Simulation summary

We ran HSE06 on a neutral C-site vacancy in Hf4CN3 [No. 123] (32-atom supercell) and found that its DOS near E_F (about ±0.4 eV) is 0.238 states/eV per atom.

When neutral Li on the Pb site (site 1 of 2) in LiFePb2O6 [No. 146] (40-atom supercell) is calculated with r²SCAN+rVV10 (remark: doubtful: the cells may be in different spin or electronic states, so their differences needn't come from the stated change), the DOS near E_F (about ±0.4 eV) is 0.188 states/eV per atom, the spin polarization P close to the Fermi level is -65.07 %, the net magnetic moment of the simulation cell (spin only) is 7.422 Bohr magnetons and the highest spin magnetic moment among all atomic sites is 1.793 Bohr magnetons.

When Sc3Cu4Si4 [No. 12] is calculated with PBEsol, the DOS near E_F (about ±0.4 eV) is 0.265 states/eV per atom.

When a neutral native P interstitial in rock-salt YbP (32-atom supercell) is calculated with HSE06, the DOS near E_F (about ±0.4 eV) is 0.962 states/eV per atom.